Simulation summary

alpha-quartz O2Si [P3221], substitutional C on the Si site (CSi), charge +1, C1 symmetry, local vibrational mode: the 2nd highest of 2; HSE06 at r2SCAN's lattice (remark: its lab check passed, but had no case like this); harmonic wavenumber 1548 cm-1
hydroxylated α-Al2O3(0001) surface with 15.3 bridging OH groups per nm², band of the antisymmetric C-H stretch of CH3 bonded to O (5 modes per cell) at the reacting site after the step O-H* + Hf(OMe)4 → O-Hf(OMe)3* + MeOH, 1.4 nm² supercell; PBEsol (remark: such values missed their lab check in r2SCAN+rVV10; the product may have lower forms); harmonic wavenumber (intensity-weighted mean) 2949 cm-1
hexagonal BN, H at an interstitial site adjacent to a N vacancy (H_{i}–V_{N}), at the measured lattice, charge -1, C1 but nearly Cs symmetry, local vibrational mode: the only one, mainly a stretch of B-H; RPBE; harmonic wavenumber 2721 cm-1
c-Si, O at an interstitial site adjacent to a substitutional N dopant (O_{i}–N_{Si}), charge -1, C1 symmetry, local vibrational mode: the highest of 4, an asymmetric Si-O-Si stretch; RPBE at r2SCAN's lattice; harmonic wavenumber (64-site cell, one k-point) 1039 cm-1
otherwise H-covered Si0.5Ge0.5(001)-2×1, band of the antisymmetric Si-H stretch of SiH3 bonded to Si (4 modes per cell) at the reacting site after the step Si2H6(g) → SiH3* + SiH3* (at the two atoms of one dimer (bare Si and bare Si)), 2.5 nm² cell; r2SCAN+rVV10 (remark: the product may have lower forms); harmonic wavenumber (intensity-weighted mean) 2208 cm-1; anharmonic wavenumber (Morse estimate) 2131 cm-1; harmonic wavenumber with D in place of H 1596 cm-1
monoclinic HfO2, substitutional Si on the Hf site adjacent to substitutional Nb on the Hf site (SiHf–NbHf), charge +1, C1 symmetry, local vibrational mode: the highest of 2, mainly a stretch of O-Si; PBEsol at r2SCAN's lattice (remark: its lab check passed, but had no case like this); harmonic wavenumber 914 cm-1
β-phase Si3N4 (0001) surface with areal densities of 6.0 NH2/nm² and 6.0 NH/nm², band of the rock of SiH3 bonded to N (mixed with the skeletal bend at Si bonded to four N; the higher in wavenumber of 2 such; one mode per cell) at the reacting site after the step N-H* + SiH3(NiPr2) → N-SiH3* + HNiPr2, 1.5 nm² supercell; r2SCAN+rVV10 (remark: such values missed their lab check in r2SCAN+rVV10; the product may have lower forms); harmonic wavenumber 805 cm-1
AlN(10-10) fully covered with Al–NH2 and N–H groups (one adsorbate per top-layer Al or N), band of the wag of NH2 bonded to Al (one mode per cell) at the reacting site after the step N-H* + Hf(NMe2)4 → N-Hf(NMe2)3* + HNMe2, 0.9 nm² supercell; r2SCAN+rVV10 (remark: noisy force constants; the product may have lower forms; less sure, as it couples to atoms that were held); harmonic wavenumber 646 cm-1; harmonic wavenumber with D in place of H 478 cm-1